{"formula": "substitutional N at the O site in a-InGaZnO with In:Ga:Zn = 1:3:2", "case": "first coordination shell of the O site before defect formation: Ga 1.84 Å, Zn 1.98 Å, Ga 2.01 Å, Zn 2.16 Å", "xc": "hybrid DFT (HSE06)", "remark": "a learned potential made the glass; not checked against measurements, and a related check on crystals missed; a single hole may be bound too weakly; one site in one model", "transition level below conduction band (+1/0) [eV]": 0.65, "transition level below conduction band (0/-1) [eV]": 1.42, "transition level above valence band (+1/0) [eV]": 2.19, "transition level above valence band (0/-1) [eV]": 1.42}
{"formula": "interstitial H in amorphous InGaZnO4 of low density (5.24 g/cm³)", "xc": "HSE06 (relaxed in HSE06) + transition-state theory with r²SCAN prefactors", "remark": "a learned potential made the glass; the activation energy is too high, to judge by measurements", "standard deviation over samples of the activation energy of the defect's diffusivity (charge +1, 100 to 400 °C) [eV]": 0.19}
{"formula": "monoclinic (P21/c) Hf0.5Zr0.5O2 with Sn on 12.5% of the cation sites", "case": "stress-free, one quasi-random Hf14Zr14Sn4O64 cell", "xc": "r²SCAN+rVV10", "remark": "not checked against measurements", "energy relative to the polar Pca21 phase [meV per formula unit]": -28.6}
{"formula": "nucleophilic attack by F⁻(aq) on the SiON model cluster Si(OSiH3)2(NH2)-NHSiH3 with rupture of the Si–N bond", "case": "associative pathway, 3 additional explicit waters, etchant concentration 1 mol/L", "xc": "ωB97M-V/SMD//B3LYP-D4", "remark": "this method missed its lab check; ωB97M-V's Si-N barriers are far below those from measured etch rates", "Gibbs energy barrier at 25 °C (largest rise from the reactants or any minimum reached first) [kJ/mol]": 82.2, "log10 of the Eyring rate per bond in s⁻¹ (25 °C, 1 mol/L of etchant)": -1.6, "log10 of the second-order Eyring rate constant per bond in L mol⁻¹ s⁻¹ (25 °C, dilute limit)": -1.6}
{"formula": "reaction Ni(Cp)* → Ni(cyclo[CCHCHCHCH])* + H* on Ni-terminated δ-Ni2Si(100) (axes b < a < c)", "xc": "harmonic transition-state theory on rev-vdW-DF2", "remark": "this method missed its lab check on barriers", "log10 of the forward rate constant in s⁻¹ (200 °C)": 6.1, "log10 of the forward rate constant in s⁻¹ (300 °C)": 7.2, "log10 of the forward rate constant in s⁻¹ (400 °C)": 8.1, "log10 of the backward rate constant in s⁻¹ (300 °C, per site at unit coverages)": 11.1}
{"formula": "reaction Mo(acac)3(g) + 9 H2O2(g) → Mo(s) + 9 CO2(g) + 6 CO(g) + 39/2 H2(g)", "case": "acac: acetylacetonate", "xc": "RPBE//rev-vdW-DF2", "remark": "this method missed its lab check, putting depositions too far uphill", "electronic reaction energy [eV]": -15.26, "reaction free energy with each gas at 1 bar (200 °C) [eV]": -34.41, "reaction free energy with each gas at 1 bar (300 °C) [eV]": -37.52, "reaction free energy with each gas at 1 bar (400 °C) [eV]": -40.66}
{"formula": "distorted cubic TaN(100), bare, with adsorbed SiH3", "case": "molecular adsorption, coverage 0.65 nm⁻²", "xc": "r²SCAN+rVV10", "remark": "the thin slab distorts; the surface is metastable, as it has a lower form; at best metastable, as a reacted form is lower in r2SCAN+rVV10", "net Bader charge on the adsorbate [e]": -0.46, "work function change on adsorption [eV]": 0.24, "magnitude of the adsorbate's Hirshfeld spin moment [μB]": 0.00}
{"formula": "reaction TiI4(g) + 4 SiH3N(CH3)2(g) → TiSi2(s) + 4 CH3NCH2(g) + 2 SiI2(g) + 8 H2(g), per TiI4 consumed", "xc": "rev-vdW-DF2", "remark": "this method missed its lab check, putting depositions too far uphill", "electronic reaction energy [eV]": 8.17, "reaction free energy with each gas at 1 bar (200 °C) [eV]": 1.70, "reaction free energy with each gas at 1 bar (300 °C) [eV]": 0.56, "reaction free energy with each gas at 1 bar (400 °C) [eV]": -0.59}